Simulation summary

Cd2ZnTe2Se in Cmc2_1, orthorhombic, at 300 K | r2SCAN+rVV10 | frequency ω at which the normalized cumulative κL of 100 nm grains reaches 50% 35 cm^-1 | frequency ω at which the normalized cumulative κL of 100 nm grains reaches 90% 95 cm^-1
MgCdTe2 (magnesium cadmium telluride) in I-42d, tetragonal, p-type conduction | r2SCAN + SOC | 600 K Seebeck coefficient when doped to 1e+18 carriers per cubic centimeter 609 μV/K | 600 K Seebeck coefficient when doped to 1e+19 carriers per cubic centimeter 411 μV/K | 600 K Seebeck coefficient when doped to 1e+20 carriers per cubic centimeter 222 μV/K | 600 K Seebeck coefficient when doped to 1e+21 carriers per cubic centimeter 83 μV/K